First-principles data

MoNb$_{15}$O$_{40}$F in C2
functional: r²SCAN
ε$_{∞}$ (r2SCAN): 5.13